Q: What does PBEsol+U+SOC give for CmS2 [Fm-3m]?
A: The electronic DOS in a window of about ±0.2 eV centered on the Fermi energy is 0.711 states/eV per atom, the largest single-site spin moment (m_max) is 6.499 μ_B and the maximum absolute m_orb over all atomic sites is 0.050 μ_B.

Task: estimate the PET-OMat-S (machine-learned potential) result for Ga2Al2NP3 [Cm].
Answer: formation energy per atom -0.52 eV per atom